Compound, Symmetry, System, Functional, Remark, Result
unmodified Cu2O (111) surface, -, "ordered monolayer of the thiol C11H25NS (R-SH → RS* + H*, R = 11-aminoundecyl, H* on a surface anion), 4.84 molecules per nm², 3 per cell", r²SCAN+rVV10 on rev-vdW-DF2 geometries, "this kind of calculation missed its lab check; such changes were mostly too negative; a non-stoichiometric surface may be more stable; the molecules pull a cation off the surface, and may etch it", WF shift vs. uncoated substrate (flat-band vacuum-level step) -1.63 eV
a-InZnO (In:Zn = 1:1), -, "In atom (bonded to 5 O at 2.05 to 2.34 Å), defect-free, quenched sample 1", LAK on r²SCAN geometries, "such values missed their lab check, which had only other elements; a learned potential made the glass", ¹¹⁵In quadrupolar coupling constant C_Q -283 MHz
gaseous GeCl(OMe), -, name: chloro(methoxo)germanium, binary-encounter-Bethe (BEB) theory on Hartree-Fock orbitals with an ωB97M-V threshold, not checked against measurements, "kiz (Maxwellian, Te = 2 eV) 2.1e-16 m³/s; kiz (Maxwellian, Te = 3 eV) 1.9e-15 m³/s; kiz (Maxwellian, Te = 5 eV) 1.3e-14 m³/s; kiz (Maxwellian, Te = 10 eV) 7.1e-14 m³/s"
Ti in place of one Ru atom 4.3 Å below the Al-terminated RuAl(100) surface, -, -, BEEF-vdW on rescaled rev-vdW-DF2 geometries, the same calculation in rev-vdW-DF2 missed its lab check on pure metals, "substitution energy E_sub (Ti on the Ru site, elemental solid reference states) -0.05 eV"
CaF2(111), -, "reaction Ca* + F* + Hacac(g) → Ca(acac)* + HF(g) at a top Ca atom (originally bonded to 7 F), 1.52 nm² cell", HSE06-D3(BJ)//r²SCAN+rVV10, not checked against measurements, energy of reaction for ligand uptake 0.33 eV
a free-standing (100) film of 8 cation layers cut from brookite (Pbca) TiO2, -, "indexed on a 9.2 × 5.4 × 5.1 Å cell, bare", HSE06 on r²SCAN+rVV10 geometries, not checked against measurements; the k-mesh can miss a band edge, "electron affinity from the bulk CBM, averaged over both surfaces 4.89 eV"
"polar orthorhombic (Pca2_1) HfO2, Al on 12.5% of cation sites, Ce on 6.25% of cation sites, compensating O vacancies on 3.12% of O sites", -, "stress-free, one quasi-random Hf26Al4Ce2O62 cell, single domain, axis 1 the long one and 3 along the polarization as counted from fluorite", r²SCAN+rVV10, not checked against measurements, C11 331 GPa; C22 354 GPa; C33 349 GPa; C23 114 GPa; C13 96 GPa; C12 125 GPa
clean Co(0001) surface, -, "C atom (in C10H8Co; bonded to 2 C and Co, and to 2 Co of the surface; one of 2 alike) of reacted CoCp2 (split into C10H8Co (on Co) and 2 × H (on Co)), coverage 1.19 per nm²", r²SCAN ΔSCF on r²SCAN+rVV10 geometries, "its lab check passed, but had no case like this; other products may be lower", BE(C 1s) relative to the Fermi edge with single-line experimental calibration 284.12 eV
amorphous 3:1:2 indium-gallium-zinc oxide, -, "Zn atom (bonded to 4 O at 1.94 to 2.00 Å), defect-free, quenched sample 4", r2SCAN, such values missed their lab check; a learned potential made the glass, ⁶⁷Zn C_Q 21.6 MHz; asymmetry parameter η of the electric field gradient tensor 0.14
splitting of a free SeO2F molecule into neutral SeOF and O fragments, -, -, B2GP-PLYP-D3(BJ)//ωB97X-D3(BJ), not checked against measurements, BDE at 0 K 2.39 eV
gaseous Al(OAc)3, -, -, PBE0-D3(BJ), -, permanent dipole moment 0.17 D; E_HOMO -8.86 eV; computed ΔE_HOMO-LUMO 8.64 eV; zero-point vibrational correction 414.0 kJ mol⁻¹; S°(298 K) 512 J/(mol K); ω of the strongest IR band (harmonic) 1554 cm^-1
monoclinic zirconium(IV) oxide, -, "Cu_Zr center, charge 0, spin 1/2, about C1 symmetry, nucleus: O with 3 Zr at 2.08 to 2.18 Å and 1 O at 2.38 Å, 2.38 Å from the atom with the most spin", r²SCAN on HSE06 geometries, in a test radical the isotropic part was over 25% off the all-electron value, "¹⁷O hyperfine coupling (Axx + Ayy + Azz)/3 -41.4 MHz; axial component of the ¹⁷O hyperfine tensor, (A∥ − A_iso)/2 -31.7 MHz"
clean (2 × 1) Si(001) surface, -, "band of the umbrella of CH3 bonded to Si (one mode per cell) at the reacting site after the step SiH3CH3(g) → SiH2CH3* + H* (at neighbouring atoms of two dimers in one row (bare Si and bare Ge)), 2.4 nm² cell", rev-vdW-DF2, the product may have lower forms, ν̃_harm 1230 cm^-1
zincblende SiGe, -, "Cu_i center, an ordered alloy, charge 0, spin 1/2, about Td symmetry, nucleus: Si with 4 Ge at 2.40 Å, 7.21 Å from the atom with the most spin, mean of 4 alike", HSE06, "probably depends on the cell's size; rough, as it's sensitive to the k-mesh; the isotropic part lacks core polarization", eigenvalue of A(²⁹Si) closest to zero -9.16 MHz; intermediate-magnitude principal value of the ²⁹Si hyperfine tensor -9.16 MHz; ²⁹Si principal hyperfine coupling constant of largest magnitude -9.38 MHz
a-InGaO (In:Ga = 1:1), -, "In atom (neighbours O at 2.13, 2.13, 2.24, 2.30 and 2.37 Å; H at 1.88 Å; nearest metal In at 3.15 Å; 1.88 Å from the defect) at an O vacancy holding one H (charge +1; as H on metal; the missing O was bonded to 2 In and 1 Ga; nearest metals In at 1.8 Å, In at 2.0 Å, Ga at 2.8 Å, In at 3.6 Å and Ga at 3.7 Å)", HSE06 ΔSCF on r²SCAN geometries, "not checked against measurements; a learned potential made the glass; includes a lasting rearrangement of the glass; without the cell's charged background, about 0.2 eV higher per unit of positive charge", In 3d binding energy relative to the average for indium in the defect-free film -0.20 eV
amorphous SiO2 surface with an OH density of 4.1 nm⁻², -, "reaction [C4H12NSi]* + Mo(PhEt)2 → [C4H12NSi]Mo(PhEt)* + PhEt (Mo(PhEt)2 = bis(ethylbenzene)molybdenum) at a full inhibitor layer of bis(dimethylamino)dimethylsilane (bound by SiMe2(NMe2)2 + H* → SiC4H12N* + C2H7N; 2.1 per nm²), less one molecule per cell,, 1.45 nm² cell", optB88-vdW//r²SCAN+rVV10, not checked against measurements; one patch of a glass that a learned potential made; the reference layer relaxed to a lower form; the slab has a lower form, "reaction energy before product desorption, relative to the separated reactants 0.80 eV; net reaction energy with reactants and products at infinite separation 1.45 eV"
the reaction Ru(C6H6)(tmm)* + O* → Ru(tmm)* + cyclo[CH(O)CHCHCHCHCH]* on Ru(0001), -, tmm: trimethylenemethane, r²SCAN+rVV10//rev-vdW-DF2, "the same calculation in rev-vdW-DF2 missed its lab check; only an estimate, as no saddle converged", E_act vs. separately adsorbed reactants 1.46 eV
a-InGaO (In:Ga = 1:2), -, "O atom (neighbours Ga at 1.83 Å (which has 4 O), Ga at 1.89 Å (4 O), Ga at 1.97 Å (5 O); 2.29 Å from the defect) at an O vacancy holding one H (charge +1; as H on metal; the missing O was bonded to 4 Ga; nearest metals Ga at 1.8 Å, Ga at 2.0 Å, Ga at 2.2 Å, Ga at 2.2 Å and Ga at 3.3 Å)", r2SCAN, "not checked against measurements; a learned potential made the glass; without the cell's charged background, about 0.2 eV higher per unit of positive charge; with the core hole its sign may differ", "O 1s binding energy shift in the initial-state approximation, relative to the O mean in the pristine film 0.46 eV; defect-induced initial-state shift in the O 1s binding energy of the same atom 0.63 eV"
"single Mn atom on S-deficient freestanding monolayer 1T-HfS2, one S atom removed from the top surface", -, -, HSE06+rVV10 on r²SCAN+rVV10 geometries, not checked against measurements, top-to-bottom penetration barrier (Eb) from the as-landed adsorbed state 2.40 eV; bottom-to-top penetration barrier (Eb) from the as-landed adsorbed state 2.15 eV
bromine abstraction from adsorbed Al(N(CH3)2)2Br by the aluminum/scandium-terminated (111) face of Al3Sc to leave Al(N(CH3)2)2 and Br on the surface, -, -, optB88-vdW//rev-vdW-DF2, this method puts whole depositions too far uphill, reaction energy with each species adsorbed separately 0.01 eV
amorphous In2O3, -, "O atom (bonded to 4 In; 2.90 Å from the defect) at an O vacancy (charge +2; the missing O was bonded to 3 In; nearest metals In at 2.4 Å, In at 2.6 Å, In at 2.8 Å, In at 3.8 Å and In at 3.9 Å)", r2SCAN, "not checked against measurements; a learned potential made the glass; without the cell's charged background, about 0.2 eV higher per unit of positive charge; with the core hole its sign may differ", "O 1s binding energy shift in the initial-state approximation, relative to the O mean in the pristine film 0.84 eV; defect-induced initial-state shift in the O 1s binding energy of the same atom 0.18 eV"
orthorhombic hafnium zirconate (HfZrO4), Cmmm, "Ti_i center, with the pure elements as reservoirs", HSE06, a lower state may be missing; a hybrid suits this metal reservoir poorly; not checked against measurements, defect formation enthalpy with the Fermi energy at midgap -2.64 eV; ground-state defect charge for EF − EV = Eg/2 4 e; defect formation energy at the valence band maximum (q = +4) -13.28 eV; defect formation energy at the valence band maximum (q = +3) -10.48 eV; defect formation energy at the valence band maximum (q = +2) -6.68 eV; defect formation energy at the valence band maximum (q = +1) -2.31 eV
gas-phase protolysis Rh(C2H4)2(acac) + CH3OH → Rh(C2H4)2(CH3O) + Hacac, -, "Hacac: acetylacetone (enol), acac: acetylacetonate", r²SCAN-D4//ωB97X-D3(BJ), the same calculation in ωB97M-V missed its lab check on transition metals' reaction enthalpies, reaction enthalpy ΔHr (298 K) 123.7 kJ mol⁻¹
bare AlN(10-10), -, "Si atom (in Cl3Si; bonded to 3 Cl, and to N of the surface) of reacted SiCl4 (split into Cl3Si (on Al and N) and Cl (on Al)), coverage 1.08 per nm²", HSE06 ΔSCF on r²SCAN+rVV10 geometries, not checked against measurements; other products may be lower, ΔBE(Si 2p3/2) vs. gas-phase SiCl4 (reference Si bonded to 4 Cl) -1.91 eV